According to one-shot HSE06 on r²SCAN+rVV10 orbitals and geometries, a free-standing (-101) film of 8 cation layers cut from monoclinic (P21/c) Hf0.5Zr0.5O2 (Hf and Zr in alternate planes, with 1 × (3 O replaced by 2 N) on each face per 35 Å² cell) (remark: not checked against measurements; the k-mesh can miss a band edge) has an ionisation energy (mean of both faces) of 6.99 eV, an electron affinity (mean of both faces) of 2.07 eV and a theoretical band gap (counting any surface states) of 4.92 eV.
At the one-shot HSE06 on r²SCAN+rVV10 orbitals and geometries level, a freestanding (112)-oriented tetragonal HfO2 (P42/nmc) thin film with a thickness of 8 cation layers (reference cell for hkl: 3.6 × 3.6 × 5.2 Å, adsorbate loading per face: 3 H2O per 36 Å²) (remark: not checked against measurements; it may have no barrier to the lower form; some molecules are loosely bound and turn easily; sensitive to the arrangement of H; only metastable; the k-mesh can miss a band edge) shows an ionisation energy (mean of both faces) of 7.09 eV, an electron affinity (mean of both faces) of 0.70 eV and a theoretical band gap (counting any surface states) of 6.39 eV.
At the HSE06 on r²SCAN+rVV10 geometries level, a slab model of the orthorhombic Pca21 ZrO2 (001) surface (free-standing, 8 cation layers) (polar axis along c, bare slab, optimized in-plane lattice constants, areas and face labels from the as-cut cell and its polarization) (remark: not checked against measurements; the film left that phase as it relaxed, and what it became depends on the search; the k-mesh can miss a band edge) shows an ionisation energy (polarization's positive face) of 8.44 eV, an ionisation energy (polarization's negative face) of 8.44 eV, an electron affinity (polarization's positive face) of 3.14 eV, an electron affinity (polarization's negative face) of 3.13 eV and a theoretical band gap (counting any surface states) of 5.31 eV.